- low-density a-InGaZnO4 model with ρ = 4.75 g·cm⁻³, O atom (bonded to 1 In and 3 Ga; 3.70 Å from the defect) at an O vacancy (charge +2; the missing O was bonded to 1 In, 1 Ga and 2 Zn; nearest metals Zn at 2.0 Å, Ga at 2.1 Å, Zn at 2.1 Å, In at 2.9 Å and Zn at 3.1 Å): r²SCAN (remark: such values missed their lab check; a learned potential made the glass) oxygen-17 quadrupolar coupling C_Q 3.02 MHz, quadrupole asymmetry parameter η 0.21